DFT results

At the PBEsol level, a single vacancy at the (100) surface of face-centered cubic copper (in a larger cell of 175 sites, ideal cut) (remark: the same calculation in r2SCAN missed its lab check on pure metals' adatoms) shows a barrier height for migration of 0.49 eV.